DFT results

## TiMoN (I41md), (110) surface, 4.4 Å film
r2SCAN+D3(BJ) results
near-Fermi-level density of states (DOS, window half-width ≈ 0.2 eV): 0.871 states/eV per atom

## monoclinic TiMo (P21/m), (001) slab, 5.1 Å film
DFT (PBE) results
work function: 3.42 eV

## rhombohedral ordered Hf0.5Ti0.5H2 (R-3m)
DFT (PBE) results
unit-cell parameter a: 3.298 Å
cell length c: 15.37 Å

## cubic Mg2Ge, (111) slab, 7.4 Å film
PBEsol+D3(BJ) results
ionization energy: 2.99 eV

## cubic Li4NaAg3S4 (P-43m)
SevenNet-0 (machine-learned potential) results
volume per atom: 18.8 Å3/atom

## hexagonal BiPd (P63/mmc), Sb-on-Bi substitution (Sb_{Bi}), 25% Sb
r2SCAN meta-GGA results
unit-cell parameter a: 4.225 Å
cell length c: 5.741 Å
average distance from the dopant site to its 6 nearest neighbors: 2.800 Å
change in average atomic volume: -2.217 %

## α-CTa2 (P-3m1), (11-20) surface, 7.7 Å film
DFT (PBE) results
near-Fermi-level density of states (DOS, window half-width ≈ 0.2 eV): 0.633 states/eV per atom

## tetragonal ScSnSe2I (I-4m2), (100) slab, 4.5 Å film
DFT (PBE) results
γ_surf: 0.17 J m-2

## WSiC2 (P63mc)
PW91 results
calculated bandgap: 0.00 eV

## rock-salt HfC (Fm-3m), (001) slab, 9.3 Å film
DFT-LDA results
near-Fermi-level density of states (DOS, window half-width ≈ 0.2 eV): 0.157 states/eV per atom

## cubic Fe (Fm-3m), (111) slab, 3.9 Å film
EAM (force field) results
γ_surf: 1.43 J m-2
experiment: Fe (Im-3m): mean surface energy 1.95 J/m² (in ultra high vacuum or helium)

## hexagonal BaSn5 (P6/mmm), Ge-on-Sn substitution (Ge_{Sn}) (4-fold site), 3.33% Ge
DFT (PBEsol) results
near-Fermi-level density of states (DOS, window half-width ≈ 0.4 eV): 0.447 states/eV per atom

## orthorhombic TiNiSi2 (Pmmn), (100) slab, 5.8 Å film
DFT-LDA results
near-Fermi-level density of states (DOS, window half-width ≈ 0.2 eV): 0.558 states/eV per atom

## wulfenite (PbMoO4) (I41/a)
B3LYP results
calculated E_g (direct): 4.327 eV

## rhombohedral TiHfCN (R3m)
r2SCAN meta-GGA results
near-Fermi-level density of states (DOS, window half-width ≈ 0.4 eV): 0.284 states/eV per atom

## monoclinic TaW2Ge2Si4 (Cm)
MACE-MPA-0 (machine-learned potential) results
B_0: 227 GPa

## trigonal HfSeS (P3m1), two-dimensional crystal, 3 layers
PBE+D3(BJ) results
remark: doubtful
ionization energy: 5.61 eV

## trigonal In3Al3SbP2As3 (P31m)
DFT (PBEsol) results
ΔE_f: -0.27 eV atom⁻¹

## alpha-WSi2, (001) slab, 15.7 Å film
DFT (PBEsol) results
work function: 4.59 eV
experiment: WSi2 (I4/mmm): work function 4.7 eV (approximate mid-value of reported values)

## SO6I2 (C2/c), sheet, 2 layers
DFT (PBEsol) results
electron affinity: 5.35 eV

## monoclinic ordered Hf0.5Zr0.5O2 (P21/m), (010) slab, 5.4 Å film
DFT (PBEsol) results
remark: doubtful: the cell's symmetry or starting geometry may have kept it from a lower structure
electron affinity: 2.28 eV

## orthorhombic Ta2O5 (Cmmm), Ti-on-Ta substitution (Ti_{Ta}), 1 in 8
DFT (PBE) results
substitution energy E_sub: 1.76 eV

## rhombohedral ordered Cd0.5Hg0.5S0.5Se0.5 (R3m), (11-20) slab, 8.5 Å film
HSEsol results
electron affinity: 4.42 eV

## MnP-type PdSn, (010) slab, 7.8 Å film
DFT (PBEsol) results
average nearest-neighbor distance: 2.645 Å
z_max − z_min of the slab's atomic positions: 5.996 Å
shortest nearest-neighbor distance: 2.614 Å

## hexagonal LaTiAl4 (P6/mmm), (11-20) slab, 8.9 Å film
r2SCAN meta-GGA results
work function: 3.99 eV

## orthorhombic AuHgTeI (Pmma)
DFT (PBEsol) results
volume per atom: 32.3 Å3/atom

## orthorhombic TaNbO5 (Immm), Hf-on-Nb substitution (Hf_{Nb}), 1 in 4
optB88-vdW results
calculated maximum gap around the Fermi energy: 1.877 eV
calculated electronic gap between occupied and empty levels: 0.000 eV

## trigonal TiSnS4 (P3m1), Sb-on-Sn substitution (Sb_{Sn}), 1 in 4
DFT-LDA results
remark: doubtful: the moment doesn't fit the electron count, so bands are partly filled on this k-mesh
net spin magnetization integrated over the cell: 0.523 Bohr magnetons
largest local spin magnetic moment μ_spin: 0.064 Bohr magnetons

## SnHfO3 (R-3), sheet, 1 layer
HSE06@PBE results
calculated bandgap: 4.76 eV

## trigonal Hf2TiCN2 (P3m1), (11-20) slab, 6.3 Å film
DFT (PBEsol) results
work function: 3.46 eV

## HfO2, (001) film, about 8 Å thick, with W for the outermost Hf
DFT (PBE) results
average nearest-neighbor distance: 1.945 Å
thickness t measured between outermost atomic centres: 6.120 Å
distance from a substituent to the closest unsubstituted atom of the slab: 1.871 Å

## SnPtSe4, two-dimensional crystal
DFT (PBEsol) results
electron affinity: 4.66 eV